crystal & system & functional & bond distance between the barium centre and the carboxyl O donor atom [Å] & Ba–OH bond length [Å] & shortest Ba–O(water) distance [Å] & Ba–H2O bond length (max) [Å] \\
\hline
[Ba(C$_{2}$H$_{3}$O$_{2}$)(OH)(H$_{2}$O)$_{4}$] in water & roughly capped trigonal prismatic, singlet, ligand bound by 2 carboxyl O; ligand, in any protonation state: acetate & B3LYP-D4/C-PCM with no outer waters & 2.779 & 2.757 & 2.773 & 2.877 \\